First-principles data

Within PBEsol, In2O3: In2O3 with 2 F and 1 H added, in charge state −1, structure b22f53 is found to have an energy from the start of -0.37 eV.

Within r2SCAN, Lu<sub>2</sub>Pt<sub>3</sub>Zr<sub>3</sub> (Ama2) is found to have a volume of 20.6 Å³/atom.